Task: estimate the DFT-PBEsol result for FeCoNi (space group P4/mmm) (remark: without LO-TO splitting).
Answer: highest zone-center phonon 301 cm⁻¹

Q: What does DFT-r2SCAN give for Al substituting for Co in C15 TaCo2 (space group Fd-3m) (1 in 16)?
A: The substitution energy is -0.7 eV.

Q: What does HISS+SOC give for a (010)-oriented surface of Ge1 Hg1 Se1 (space group P2_1/m) (film thickness 4.0 Å)?
A: The calculated smallest direct gap is 1.856 eV.

Q: What does DFT-PBEsol give for a (10-11)-oriented surface of indium sesquitelluride (space group R-3c) (film thickness 9.2 Å)?
A: The ionization energy is 5.4 eV.

Q: What does DFT-r2SCAN give for a neutral phosphorus monovacancy (4-fold site) in P3 Pd7 Sc1 Sr2 (space group I-4m2) (26-atom host supercell)?
A: The mean outward shift of the defect site's first shell of neighbours is 0.002 Å and the largest shift of a host atom is 0.046 Å.

Task: estimate the DFT-HSE06 result for a (110)-oriented surface of Al4 In1 Rh5 (space group P4/mmm) (film thickness 8.4 Å).
Answer: work function 4.5 eV

Q: What does mTASK give for Se4 Te1 Zr1 (space group P2/m) (remark: doubtful)?
A: The hole mass (harmonic mean over directions) is 0.367 m_e.

Q: What does DFT-r2SCAN give for La1 O8 Sc2 Y1 (space group Cm)?
A: The mean distance from Y to its 7 nearest neighbours is 2.326 Å and the mean distance from La to its 7 nearest neighbours is 2.414 Å.

Task: estimate the HISS result for Al3 Cu2 Ni1 Sc1 Y2 (space group Amm2).
Answer: density of states within about 0.4 eV of the Fermi level 0.519 states/eV per atom

Q: What does DFT-r2SCAN give for a lanthanum-for-barium substitution in Ba1 Cu1 Ir1 (space group C2/m) (1-in-12 replacement)?
A: The lattice constant a is 11.68 Å, the lattice constant b is 4.439 Å, the lattice constant c is 6.102 Å, the mean distance from the doped site to its 11 nearest neighbours is 3.317 Å and the change in volume per atom is -1.199 %.

Task: estimate the DFT-PBEsol result for TiNb5Ge2 (space group Amm2).
Answer: volume 16 Å³ per atom

Task: estimate the BEEF-vdW result for Sc6Ir5 (space group Immm).
Answer: density of states within about 0.4 eV of the Fermi level 0.438 states/eV per atom